DFT results

Formula  Space group  Case  Theory  Remark  ΔE_sub [eV]
Ba2LaTaO6  R-3  Fe substituting for Ta, 1 in 4  PBEsol  -  6.93
orthorhombic AuKRbP  Ama2  point defect S_{P}, on 1 of 8 sublattice sites  PBEsol  -  -0.20
monoclinic Al4In3As5Sb2  Cm  point defect Cd_{In} (site 2 of 3), on 1 of 9 sublattice sites  r²SCAN  -  0.94
monoclinic Cu11Sb3  Pm  point defect Pd_{Cu} (site 6 of 6), on 1 of 22 sublattice sites  HSE06  doubtful  -0.89
orthorhombic RuZr4N2  Cmcm  point defect Ti_{Zr} (next to 2 N and 2 Ru), on 1 of 16 sublattice sites  r2SCAN+SOC  -  0.30
monoclinic NiPdSr2As4  Pm  point defect Ag_{Pd}, on 1 of 4 sublattice sites  PBEsol  -  1.17
tetragonal AlV3  P4/mmm  point defect Ti_{V} (9-fold site), on 1 of 24 sublattice sites  MACE-MPA-0 (machine-learned potential)  -  -0.05
trigonal WNbSi2C4  P3m1  point defect N_{C} (next to 1 Si and 3 W), on 1 of 16 sublattice sites  r2SCAN+D3(BJ)-ATM  -  -1.65
tetragonal silver indium diselenide  -  point defect Si_{Ag}, on 1 of 10 sublattice sites  vdW-DF2  doubtful: it includes the strain energy of another functional's geometry  1.48
monoclinic AlGa5N5As  Cm  point defect P_{N} (site 3 of 5), on 1 of 15 sublattice sites  HSE06  -  1.47
orthorhombic Sc2LuLaO6  Imm2  point defect Mg_{Sc}, on 1 of 6 sublattice sites  HSE06  -  5.49
tetragonal InRh4NbMg2  P4/mmm  point defect Al_{In}, on 1 of 4 sublattice sites  r2SCAN+SOC  doubtful: it includes the strain energy of another functional's geometry  -0.94
rhombohedral Al4Pt3Rh  R3  point defect Ir_{Pt}, on 1 of 12 sublattice sites  HSE06  -  0.60
TiS  P63/mmc  V substituting for Ti, 1 in 18  PBEsol  -  1.14
PtTe  R-3m  Sn substituting for Pt, 1 in 14  LDA  doubtful: it includes the strain energy of another functional's geometry  0.70
rhombohedral Zn2CdMg3S6  R3m  point defect O_{S} (site 5 of 6), on 1 of 18 sublattice sites  HSE06  doubtful: it includes the strain energy of another functional's geometry  -0.81
tetragonal SiS2  I-42d  Ni substituting for Si, 1 in 8  BLYP  doubtful: it includes the strain energy of another functional's geometry  2.65
HfNAt  -  point defect P_{N} in a sheet, on 1 of 8 sublattice sites  PET-MAD-S 1.6 (machine-learned potential)  -  3.31
Zr4C2SbS  P-6m2  Sc substituting for Zr (site 1 of 2), 1 in 16  LDA  doubtful: it includes the strain energy of another functional's geometry  -0.01
In2Ga5As2Sb5  Imm2  Te substituting for As, 1 in 4  r2SCAN+D3(BJ)  doubtful: it includes the strain energy of another functional's geometry  0.46
monoclinic Ni2ZrHf2Si3  C2/m  point defect Pd_{Ni} (site 1 of 2), on 1 of 12 sublattice sites  HSE06  -  -0.18
Ni7GaAs2  I4/mmm  P substituting for As, 1 in 10  PBEsol  -  -1.05
tetragonal GaFe2Si  P4/mmm  point defect Al_{Fe}, on 1 of 16 sublattice sites  MACE-MPA-0 (machine-learned potential)  -  0.95
tetragonal Zn2HgCdS4  P-42m  point defect Al_{Zn}, on 1 of 8 sublattice sites  LDA  -  0.07